Formula  Space group  Case  Theory  Remark  Result
TaVC(11-20) surface  P3m1, No. 156  d_slab = 7.5 Å  DFT-PBEsol  -  density of electronic states g(E) within roughly 0.2 eV on either side of the Fermi level 0.771 states/eV per atom
AlIn5P3As3  Cm, No. 8  -  DFT-PBE  -  calculated electronic band gap 0.28 eV
Lu3InAl4O12  R3, No. 146  -  mBJ  -  directionally averaged hole effective mass (harmonic mean) 2.442 mₑ
Ge3C  P2/m, No. 10  neutral carbon monovacancy, supercell of 32 atoms, under germanium-rich conditions  DFT-PBE  -  energy of formation 0.37 eV
Mg2Zn2S3Se  P3m1, No. 156  -  DFT-PBEsol  -  average volume per atom 21.7 Å3/atom
Zr2CSe  R-3m, No. 166  lead on the zirconium site, on 1 of 14 sublattice sites  AM05  doubtful: it includes the strain energy of another functional's geometry  substitutional energy 4.69 eV
C49 ZrSi2  -  neutral silicon monovacancy (next to 4 Si and 4 Zr), 30-atom supercell  DFT-r2SCAN  -  density of electronic states g(E) within roughly 0.4 eV on either side of the Fermi level 0.235 states/eV per atom
TaSnS4  P2/m  sheet, 1 layer  DFT (LDA)  -  E_vac − EF 5.76 eV
NbWAlC  P-6m2, No. 187  nitrogen on the carbon site, on 1 of 8 sublattice sites  DFT-PBE  -  density of electronic states g(E) within roughly 0.4 eV on either side of the Fermi level 0.486 states/eV per atom
PbCdSe2  R-3m  (11-20) surface, 8.3 Å film  PW91  -  valence band maximum below the vacuum level 4.86 eV
WSeTe  -  isolated sheet  DFT-PBE  -  unit-cell parameter a 3.431 Å; vertical distance between the top and bottom atoms 3.497 Å
SnPtS4  P2/m  -  PBE+D3(BJ)  -  formation energy -0.51 eV/atom
InTe(101) surface  I4/mcm, No. 140  d_slab = 10.8 Å  DFT-PBE  doubtful: it includes the strain energy of another functional's geometry  surface energy 0.31 J/m²
TiNbRu4Al2  R-3m  neutral Ru vacancy (next to 4 Al, 3 Nb and 1 Ti), 32-atom cell  DFT-PBE  doubtful: the average over energy may be far from the value at the Fermi level itself, and can even change the other way  density of electronic states g(E) within roughly 0.4 eV on either side of the Fermi level 0.518 states/eV per atom
WMoSi4(100) surface  Cmmm, No. 65  d_slab = 6.7 Å  DFT (LDA)  -  E_vac − EF 4.50 eV
SnGe4  Imm2, No. 44  -  GFN1-xTB (tight binding)  -  G_VRH 30.88 GPa; isotropic Young's modulus in the Voigt–Reuss–Hill (VRH) scheme 80.60 GPa; Poisson's ratio (Voigt–Reuss–Hill average) 0.305; hardness (Vickers, empirical estimate) 4.662 GPa